DFT results

- IrAl [Pm-3m], vacancy-assisted Mg migration, substitutional on the Ir site, paired with V_Ir: PBEsol on r2SCAN geometries (remark: the same calculation in r2SCAN missed its lab check; an upper bound) activation energy of diffusion at a fixed vacancy concentration 4.78 eV